Calculations on cubic IrMn3Ge in P2_13 with r2SCAN meta-GGA yield a number of electrons in occupied 4p states per Ge atom of 3.3 and a centre of gravity of the occupied Ge 4p states with respect to the Fermi energy of -4.68 eV.

With r2SCAN meta-GGA, we obtain for tetragonal InCo5Sc2B2 in P4/mbm a number of electrons in occupied 3d states per Sc atom of 1.9, a centre of gravity of the occupied Sc 3d states with respect to the Fermi energy of -2.28 eV, a number of electrons in occupied 3d states per Co atom of 7.9, a centre of gravity of the occupied Co 3d states with respect to the Fermi energy of -1.91 eV, a number of electrons in occupied 5s states per In atom of 1.1 and a centre of gravity of the occupied In 5s states with respect to the Fermi energy of -6.58 eV.

Calculations on trigonal Zn2Tl3KF8 in P-3m1 with r2SCAN meta-GGA yield a number of electrons in occupied 3p states per K atom of 6.0, a centre of gravity of the occupied K 3p states with respect to the top of the valence band of -10.22 eV, a number of electrons in occupied 6s states per Tl atom of 1.9, a centre of gravity of the occupied Tl 6s states with respect to the top of the valence band of -1.93 eV, a number of electrons in occupied 6p states per Tl atom of 0.4 and a centre of gravity of the occupied Tl 6p states with respect to the top of the valence band of -2.36 eV.

Calculations on K2GaAsI6 in R3 with r²SCAN+rVV10 yield a number of electrons in occupied 3p states per K atom of 6.0, a centre of gravity of the occupied K 3p states with respect to the top of the valence band of -14.74 eV, a number of electrons in occupied 4s states per Ga atom of 1.8, a centre of gravity of the occupied Ga 4s states with respect to the top of the valence band of -4.88 eV, a number of electrons in occupied 4p states per Ga atom of 1.4 and a number of electrons in occupied 4s states per As atom of 2.0.